r²SCAN + SOC run on C11H11NO5 (space group P-1, triclinic) finished: Eg (r2SCAN+SOC) = 2.87 eV
DFT (r2SCAN) run on YCo9Al2 (space group P4/mbm, tetragonal) finished: volume = 12.7 A^3/atom